Simulation summary

trigonal Ca2MgO3 (space group P-3m1, no. 164)
functional: r2SCAN
E_form: -3.1 eV per atom

tetragonal LiMn2MoO4 (space group I4/mmm, no. 139)
functional: r²SCAN+U
cell volume per atom: 11 Å³/atom